Computed values

trigonal LiHgB2C2 (space group P-3m1), P = 2 GPa | PBE+D3(BJ) | density of states N(E) averaged over approximately EF ± 0.2 eV 0.235 states/eV per atom